Computed values

We ran HSE06 hybrid DFT on an out-of-plane pair of neighboring Cl_S substitutions in unsupported monolayer 2H-MoS2 (remark: not checked against measurements) and found that its binding energy Eb (neutral pair from neutral constituents, isolated defects minus complex) is 0.26 eV.
When tricarbonyl(trimethylenemethane)ruthenium adsorbed on a full inhibitor layer of butyl(dimethylamino)dimethylsilane (bound by SiMe2(nBu)(NMe2) + H* → SiC6H15* + C2H7N; 2.1 per nm²), less one molecule per cell, on amorphous SiO2 with 4.1×10¹⁴ OH/cm² (lateral cell area: 1.45 nm²) is calculated with transition-state theory on optB88-vdW//r²SCAN+rVV10 (remark: not checked against measurements; one patch of a glass that a learned potential made; the slab has a lower form; with estimated vibrations), the Arrhenius Ea for molecular desorption at 250 °C is 0.76 eV, the log10 of the molecular desorption rate constant in s⁻¹ at 150 °C is 8.4, the log10 of the molecular desorption rate constant in s⁻¹ at 250 °C is 10.2 and the log10 of the molecular desorption rate constant in s⁻¹ at 350 °C is 11.4.